{"formula": "AlTi4C2S", "sg": "P-6m2, no. 187", "xc": "DFT (PBEsol)", "formation energy [eV/atom]": -1.1}
{"formula": "MgBe3SeTe3", "sg": "R3m, no. 160", "case": "uniaxial strain ε = -2.4% along [0001]", "xc": "DFT (r2SCAN)", "lowest optical phonon at the zone centre (negative if imaginary) [cm⁻¹]": 37.23}
{"formula": "BiMg2SrSb", "sg": "Cmcm, no. 63", "xc": "PBEsol+D3(BJ)", "elastic Debye temperature [K]": 163.0}
{"formula": "kesterite copper cadmium germanium sulfide", "xc": "r2SCAN+rVV10", "formation energy [eV/atom]": -0.6}